Calculated properties

We ran r2SCAN on Mg2Ag2Al (space group Immm) and found that its position of the reflectivity dip is 590 nm and its R_min at the reflectivity dip is 58 %.

When CaCu5P2 (space group Immm) is calculated with r2SCAN, the position of the reflectivity dip is 620 nm and the R_min at the reflectivity dip is 27 %.

When La6C2NCl3 (space group C2/m) is calculated with r2SCAN, the position of the reflectivity dip is 520 nm and the R_min at the reflectivity dip is 16 %.

We ran r2SCAN on PdAlSi (space group F-43m) and found that its position of the reflectivity dip is 540 nm and its R_min at the reflectivity dip is 20 %.

We ran r²SCAN+rVV10 on Na2PdBr5 (space group Cmcm) and found that its position of the reflectivity dip is 410 nm and its R_min at the reflectivity dip is 8 %.

We ran r2SCAN on Al3Si (space group Pm-3m) and found that its position of the reflectivity dip is 650 nm and its R_min at the reflectivity dip is 85 %.

We ran r2SCAN on Sr6Ag5Au (space group Cmmm) and found that its position of the reflectivity dip is 630 nm and its R_min at the reflectivity dip is 37 %.

We ran r2SCAN on Sc2FeCu (space group Fm-3m) and found that its position of the reflectivity dip is 440 nm and its R_min at the reflectivity dip is 36 %.

We ran r2SCAN on VRu6Ga5 (space group Immm) and found that its position of the reflectivity dip is 720 nm and its R_min at the reflectivity dip is 50 %.

We ran r2SCAN on MnIrZn2 (space group Fm-3m) and found that its position of the reflectivity dip is 570 nm and its R_min at the reflectivity dip is 53 %.

When CaRhGe (space group P2_1/c) is calculated with r2SCAN, the position of the reflectivity dip is 540 nm and the R_min at the reflectivity dip is 44 %.

When Y2NiSi3 (space group P6/mmm) is calculated with r2SCAN, the position of the reflectivity dip is 460 nm and the R_min at the reflectivity dip is 41 %.

We ran r2SCAN on Y2HfN3 (space group P-3m1) and found that its position of the reflectivity dip is 550 nm and its R_min at the reflectivity dip is 2 %.

We ran r²SCAN+rVV10 on Tl3Se2S (space group Immm) and found that its position of the reflectivity dip is 740 nm and its R_min at the reflectivity dip is 26 %.

We ran r2SCAN on LaPdAs (space group P63/mmc) and found that its position of the reflectivity dip is 460 nm and its R_min at the reflectivity dip is 38 %.

When MgAu4Zn2In (space group R-3m) is calculated with r2SCAN, the position of the reflectivity dip is 630 nm and the R_min at the reflectivity dip is 77 %.

We ran r2SCAN on Sc2Ir4GaSi3 (space group P-4m2) and found that its position of the reflectivity dip is 570 nm and its R_min at the reflectivity dip is 45 %.

When YNi2Sn2 (space group C2/m) is calculated with r2SCAN, the position of the reflectivity dip is 570 nm and the R_min at the reflectivity dip is 42 %.

When InGa4Sn (space group P6/mmm) is calculated with r2SCAN, the position of the reflectivity dip is 670 nm and the R_min at the reflectivity dip is 72 %.

When LuB4 (space group P4/mbm) is calculated with r2SCAN, the position of the reflectivity dip is 510 nm and the R_min at the reflectivity dip is 28 %.

When CaAgSn2S4 (space group P2/m) is calculated with r2SCAN, the position of the reflectivity dip is 470 nm and the R_min at the reflectivity dip is 27 %.

When La4Ir2Ag (space group R-3m) is calculated with r²SCAN+rVV10, the position of the reflectivity dip is 430 nm and the R_min at the reflectivity dip is 36 %.

We ran r2SCAN on HfTiW4 (space group F-43m) and found that its position of the reflectivity dip is 410 nm and its R_min at the reflectivity dip is 50 %.

We ran r²SCAN+rVV10 on AuBi2Se (space group R-3m) and found that its position of the reflectivity dip is 680 nm and its R_min at the reflectivity dip is 67 %.